r2SCAN meta-GGA run on MnCo2Al4 in R-3m, (11-20) surface finished: work function = 4.67 eV
r2SCAN meta-GGA run on Co2GaSn in #225, (211) surface finished: work function = 4.60 eV